First-principles data

formula & space group & functional & cohesive energy E$_c$ including the spin-orbit interaction [eV atom⁻¹] \\
\hline
Y2Pt2Al3 & C2/m & r2SCAN & 5.25 \\